DFT results

Compound	Symmetry	System	Functional	Remark	Result
alpha-cristobalite SiO2 (101) surface carrying 4.9 × 10¹⁴ single silanols/cm²	-	band of the bend of CH bonded to two C and Hf (the 4th highest in wavenumber of 5 such; 6 modes per cell) at the reacting site after the step O-H* + Hf(MeCp)2Me(OMe) → O-Hf(MeCp)2(OMe)* + CH4, in-plane cell area of 1.6 nm²	rev-vdW-DF2	such values missed their lab check in r2SCAN+rVV10; the product may have lower forms	intensity-weighted band center in the harmonic approximation 825 cm^-1
monoclinic HfO2	P21/c	Zr on Hf's site next to interstitial N, charge +2, C1 symmetry, local vibrational mode: the 2nd highest of 2, an asymmetric O-N-O stretch	RPBE at r2SCAN's lattice	its lab check passed, but had no case like this	harmonic vibrational wavenumber 890 cm^-1
(0001) face of beta-Si3N4 carrying 6.0 NH2 sites and 6.0 NH sites per nm²	-	band of the N-H stretch of hydrogen-bonded NH2 bonded to Hf and Si (one mode per cell) at the reacting site after the step N-H* + Hf(OMe)4 → N-Hf(OMe)3* + MeOH, in-plane cell area of 1.5 nm²	r2SCAN+rVV10	such values missed their lab check in r2SCAN+rVV10; the product may have lower forms	ω_harm 3334 cm^-1; ω_harm (D in place of H) 2421 cm^-1
Si (001) (2×1 phase, H-capped elsewhere)	-	band of the Si-C stretch of CH3 bonded to Si (mixed with the wag of SiH2 bonded to C and Ge; one mode per cell) at the reacting site after the step SiH3CH3(g) → SiH2CH3* + H* (at the two atoms of one dimer (bare Ge and bare Ge)), in-plane cell area of 2.4 nm²	DFT-PBEsol	the product may have lower forms	ω_harm 697 cm^-1
bare Ru(0001) surface	-	band of the wag of NH2 bonded to N and Ru (one mode per cell) at the reacting site after the step N2H4 → NHNH2* + H* (N2H4 dissociates at a bond to H), in-plane cell area of 1.0 nm²	rev-vdW-DF2	such values missed their lab check in r2SCAN+rVV10; the product may have lower forms	ω_harm 1030 cm^-1
hydroxylated α-Al2O3(0001) slab bearing 15.3 bridging OH per square nanometer of surface	-	band of the O-H stretch of OH bonded to two Al (the lower in wavenumber of 2 such; one mode per cell) at the reacting site after the step O-H* + O-HfCl3* → (O)2HfCl2* + HCl (earlier: HfCl4 binds at O-H and loses Cl as HCl), in-plane cell area of 1.4 nm²	DFT-PBEsol	such values missed their lab check in r2SCAN+rVV10; the product may have lower forms	ω_harm 3662 cm^-1
Ge(100)-2×1 saturated with one OH and one H per dimer (OH groups aligned on one side of the row)	-	band of the antisymmetric C-H stretch of CH3 bonded to N (the lower in wavenumber of 2 such; 9 modes per cell) at the reacting site after the step O-H* + Hf(NMe2)4 → O-Hf(NMe2)3* + HNMe2, in-plane cell area of 1.3 nm²	DFT-PBEsol	the product may have lower forms	intensity-weighted band center in the harmonic approximation 2924 cm^-1
GaN(0001) with NH3 on one quarter of the topmost Ga atoms and NH2 on all the others	-	band of the scissor of NH2 bonded to Ga (the 3rd highest in wavenumber of 4 such; 2 modes per cell), in-plane cell area of 1.0 nm²	rev-vdW-DF2	the slab has an unscreened polarization field	intensity-weighted band center in the harmonic approximation 1531 cm^-1
gaseous GaCl2Br⁺	-	doublet, cation of: bromodichlorogallium	ωB97X-D3(BJ)	-	harmonic frequency ω_1 (of 6 modes, lowest first) 75 cm^-1; harmonic frequency ω_2 (of 6 modes, lowest first) 109 cm^-1; harmonic frequency ω_3 (of 6 modes, lowest first) 139 cm^-1; harmonic frequency ω_4 (of 6 modes, lowest first) 225 cm^-1; harmonic frequency ω_5 (of 6 modes, lowest first) 396 cm^-1; harmonic frequency ω_6 (of 6 modes, lowest first) 555 cm^-1
diamond (C)	-	C_i-H_i, charge -1, Cs symmetry, local vibrational mode: the 3rd highest of 7 found about its light atoms, a bend or wag of H across its bond to C	PBEsol at r2SCAN's lattice	-	harmonic vibrational wavenumber 1738 cm^-1
H/4H-SiC(0001) (1 ML, Si on-top sites)	-	band of the bend of SiH bonded to three C (24 modes per cell), in-plane cell area of 1.0 nm²	DFT-PBEsol	-	intensity-weighted band center in the harmonic approximation 724 cm^-1
gaseous NCl2Br	-	name: bromodichloroamine	ωB97X-D3(BJ)	-	harmonic frequency ω_1 (of 6 modes, lowest first) 229 cm^-1; harmonic frequency ω_2 (of 6 modes, lowest first) 236 cm^-1; harmonic frequency ω_3 (of 6 modes, lowest first) 341 cm^-1; harmonic frequency ω_4 (of 6 modes, lowest first) 522 cm^-1; harmonic frequency ω_5 (of 6 modes, lowest first) 735 cm^-1; harmonic frequency ω_6 (of 6 modes, lowest first) 755 cm^-1